Computed values

RPBE predicts that Al substituting for Sc at the coincidence interface of Al3Sc(111) with Ta-terminated WC-type TaN(0001) (antisite coverage of 1 per 0.87 nm², lattice matching 1:4 (surface cells), θ = 0°, ε(TaN) = -1.6%, -1.6%) (remark: not checked against measurements; an idealized interface, with no sites tried inside the TaN) has a segregation energy at the most stable site, relative to a substitutional site in bulk Al3Sc (negative = favorable segregation) of -0.71 eV.

harmonic transition-state theory on RPBE//rev-vdW-DF2 predicts that the surface reaction SiCl2F* → SiClF* + Cl* on the Si-terminated IrSi(011) surface (axes b < a < c) has a log10 kf(200 °C) in s⁻¹ of 12.2, a log10 kf(300 °C) in s⁻¹ of 12.3, a log10 kf(400 °C) in s⁻¹ of 12.3 and a log10 of the site-normalized backward rate constant in s⁻¹ at unit coverages, 300 °C of 6.2.

r²SCAN molecular dynamics gives one impact of a neutral 35 eV Ar atom on adsorbate-free monoclinic HfO2(-111) (incident along the normal, aimed at a point 0.1 Å from the middle of the widest gap between the top atoms, on a line that passes 0.30 Å from O 2.0 Å below the top and 1.78 Å from Hf 1.5 Å below the top, slab at 0 K, depths below the host's highest atom, negative above it) (remark: one trajectory, not a mean) a rise in potential energy 1 fs into the simulation of -0.04 eV, a rise in potential energy 6 fs into the simulation of 0.00 eV, a rise in potential energy 11 fs into the simulation of 0.38 eV, a rise in potential energy 16.1 fs into the simulation of 1.73 eV, a rise in potential energy 21.3 fs into the simulation of 5.89 eV and a rise in potential energy 27.4 fs into the simulation of 15.71 eV.

RPBE predicts that O at the Σ5 (210)[001] symmetric tilt grain boundary in fcc Ir (one solute atom per 0.83 nm²) (remark: the same calculation in r2SCAN missed its lab check) has a segregation energy at the most stable site, relative to a substitutional site in bulk Ir (negative = favorable segregation) of -1.24 eV.

transition-state theory on HSE06-D3(BJ)//r²SCAN+rVV10 gives bis(ethylcyclopentadienyl)ruthenium adsorbed on a full inhibitor layer of bis(dimethylamino)dimethylsilane (bound by SiMe2(NMe2)2 + H* → SiC4H12N* + C2H7N; 2.0 per nm²) on β-Si3N4(0001) with 6.0 OH/nm² and 6.0 NH/nm² (A = 1.50 nm², P = 10 Pa) (remark: not checked against measurements; the slab has a lower form; with estimated vibrations) a log10 θeq of the intact molecule at 250 °C, neglecting reactions of -8.7.

PBEsol gives BaTiO3 perovskite ((110) epilayer, biaxial strain +2%, SG Cm) (remark: not checked against measurements) a strain energy with respect to the stress-free structure of 37.8 meV per formula unit and an average in-plane stress (tensile positive) of 4.6 GPa.

ωB97M-V//ωB97X-D3(BJ) gives the gas-phase dissociation CoCp(CNMe)⁻ → Co(CNMe)⁻ + Cp (CNMe: methyl isocyanide) (remark: not checked against measurements; the double hybrid and the other functionals disagree; spin-contaminated; a ground state's spin is unsure) a dissociation energy (T = 0 K) of 3.95 eV.

HSE06 predicts that substitutional lanthanum on the hafnium site in an orthorhombic Hf0.5Zr0.5O2 capacitor with TiN(111) top and bottom electrodes (in orthorhombic Hf0.5Zr0.5O2, 7.7 Å from the outermost electrode plane at interface 2, site coordinated by 7 O, areal density 6.3×10¹³ cm⁻²) (remark: one site in one model; run without spin; a hybrid's energy for a metal is a doubtful reference; not checked against measurements) has an energy to form the defect with electrons exchanged at the electrode Fermi level and atoms with dhcp lanthanum and hcp hafnium of -0.10 eV.

HSE06//r²SCAN+rVV10 gives the removal of one surface atom as CH4(g) on 4H-SiC(0001), with one H on each top Si atom, after adsorbing 6.1 H per nm² (0.98 nm² cell) (remark: not checked against measurements; a rebuilt layer, which a real surface needn't reach; an upper bound; on the hexagonally stacked one of this polytype's two terraces) an energy required for removal at the least strongly held site found, any ligands being taken from the surface of 2.84 eV.

r²SCAN with HSE06 band edges gives the ruthenium interstitial in wurtzite gallium mononitride (space group P63mc) (using elemental reference phases for the atomic chemical potentials) (remark: a lower state may be missing; not checked against measurements) an E_form (EF at midgap) of 6.58 eV and a ground-state defect charge for EF − EV = Eg/2 of 2 e.

PBEsol ΔSCF on r²SCAN geometries predicts that N on Si's site next to interstitial Ni in diamond cubic Si (space group Fd-3m) (charge +1, atom: Si with 1 N at 1.93 Å, 3 Si at 2.36 to 2.45 Å and 1 Ni at 2.42 Å, 1.9 Å from the defect) (remark: such values missed their lab check; one k-point can split like atoms by about 0.3 eV; the frozen core may make Si's shifts 10 to 20% too large) has a Si 2p core-level shift (CLS) referenced to the ideal bulk crystal of 1.17 eV.

LAK ΔSCF on r²SCAN geometries gives an In atom (with a share of the trapped electrons; neighbours O at 2.24, 2.32, 2.33 and 2.45 Å; nearest metal Ga at 3.06 Å; 3.96 Å from the defect) at an O vacancy holding one H (charge -1; as H on metal; the missing O was bonded to 2 In and 1 Ga; nearest metals Ga at 2.1 Å, Ga at 2.3 Å, In at 2.6 Å, In at 2.8 Å and In at 3.5 Å) in a-InGaZnO4 (remark: not checked against measurements; a learned potential made the glass; it may ionize in a larger cell; metals trap two of the electrons, and in HSE06 such forms are almost never as stable as charge +1; without the cell's charged background, about 0.2 eV higher per unit of positive charge) an In 3d XPS binding energy shift vs. the mean over In atoms in the defect-free film of -0.95 eV.

ωB97M-V//ωB97X-D3(BJ) gives the gas-phase dissociation InH2(OiPr)⁻ → InH2⁻ + OiPr (remark: not checked against measurements) a dissociation energy (T = 0 K) of 2.74 eV.

r2SCAN predicts that an isolated 0.38 nm thick (100) slab of Rh (elemental rhodium) (space group Fm-3m) (2 monolayers) (remark: magnetic here, unlike the bulk, perhaps spuriously; functionals differ widely on its moments) has a largest atomic moment, m_max of 0.72 μ_B and a net total of the atom-resolved magnetic moments (2-atom cell) of 1.44 μ_B.

r²SCAN+rVV10//rev-vdW-DF2 gives the reaction MoOCl4* + Si* → MoOCl3* + SiCl* on Si-terminated tetragonal MoSi2(112) precovered with 16.9 Si per nm² (in-plane cell area 1.24 nm²) (remark: the same calculation in rev-vdW-DF2 missed its lab check on clean surfaces' barriers; the surface itself rearranges; the layer rearranges into a lower form than its reference; the layer has a lower arrangement that the search missed; the barrier may be too high, as the path starts above the reactants' lowest state; the barrier may be too low, as DFT didn't follow the whole path; DFT didn't follow the whole path) a barrier height from the separately adsorbed reactants of 1.22 eV.

r2SCAN gives a free-standing [100] nanowire (d = 0.48 nm) of Mo3Si (trimolybdenum silicide) (space group Pm-3n) (6 atoms per unit cell, composition Mo4Si2) a fraction of bulk bonds broken in the ideal cut (bond cutoff 3.28 Å) of 55 % and a proportion of under-coordinated atoms in the unrelaxed, as-cut geometry of 100 %.

transition-state theory on r²SCAN+rVV10 (no better than guessing on published processes) predicts that the initial uptake of (cyclopentadienyl)tris(dimethylamido)hafnium after the inhibitor C6H6 (100 Pa; a full layer wherever it stays) on Ru(0001) (clean) vs. a-HfO2 (6.7 OH nm⁻²) (precursor gas at 10 Pa) (remark: this method missed its lab check on sticking probabilities; first steps on ideal surfaces, not a film's selectivity; one patch of a glass that a learned potential made; this approach missed its lab check on selectivity; uptake on Ru(0001) is rough) has a log10 of the Ru(0001)/HfO2 uptake rate ratio at 150 °C of -21.3 and a log10 of the Ru(0001)/HfO2 uptake rate ratio at 250 °C of -19.3.

r²SCAN-D4/SMD//B3LYP-D4 with no outer waters predicts that the aqueous conversion of [BiF3(H2O)2] (distorted square pyramidal, singlet) to [BiF3(H2O)] (seesaw, singlet) (stoichiometry completed with H₂O(l)) (remark: not checked against measurements) has a ΔG° at 25 °C of 0.2 kJ/mol.

r²SCAN+rVV10 with PBEsol's Born charges and ε∞ predicts that Ruddlesden-Popper Sr4Ti3O10 with Sr-site Ca substitution (x = 4/2 per formula unit) (lowest arrangement found, stress-free, space group Aea2, the ideal Ruddlesden-Popper cell's axes a ≤ b, single domain at 0 K and fixed strain) (remark: this method missed its lab check; the Ruddlesden-Popper cell can't hold tilts that may lower it; the cell is polar, so this may be a frozen ferroelectric's response) has an average static dielectric constant of 110, a static dielectric constant along a of 145, a static εr along b of 145 and a static εr along c of 38.1.

harmonic transition-state theory on r²SCAN+rVV10//rev-vdW-DF2 gives AlHI(a) → AlH(a) + I(a) on NiAl(110)-Al/Ni (remark: the same calculation in rev-vdW-DF2 missed its lab check on barriers) a log10 kf(200 °C) in s⁻¹ of 9.2, a log10 kf(300 °C) in s⁻¹ of 9.8, a log10 kf(400 °C) in s⁻¹ of 10.2 and a log10 of the site-normalized backward rate constant in s⁻¹ at unit coverages, 300 °C of 9.7.

scalar-relativistic r²SCAN predicts that an isolated system of one neutral phosphorus atom and one neutral argon atom (sign convention: + for a positive Ar end, state: lowest found) has a μ at 2.8 Å separation of 0.66 D, a μ at 3 Å separation of 0.42 D, a μ at 3.25 Å separation of 0.23 D and a μ at 3.5 Å separation of 0.12 D.

B2GP-PLYP-D3(BJ)//ωB97X-D3(BJ) gives IrH⁻ formation by electron attachment to gas-phase IrHF with loss of a neutral fluorine atom (remark: not checked against measurements; a ground state's spin is unsure; spin-contaminated) a thermodynamic energy threshold E_thr at 0 K of 2.69 eV.

RPBE//rev-vdW-DF2 gives H transfer from adsorbed NH3 to adsorbed acac, giving Hacac* + NH2*, on Mo(110) (Hacac: acetylacetone (enol), acac: acetylacetonate) (remark: the barrier may be too low, as DFT didn't follow the whole path) a barrier height from the separately adsorbed reactants of 1.28 eV.

rev-vdW-DF2//r²SCAN+rVV10 gives InMe3 adsorbed on Ge(100)-(2×1), with one OH and one H on each dimer, and every OH on the same side of the row (coverage 0.78 per nm², reacted: split into InC2H6 (on O) and CH3 (on Ge), 1 In-C bond opened) (remark: not checked against measurements; other products may be lower) a reactive adsorption energy from the gas (negative if exothermic) of -1.40 eV.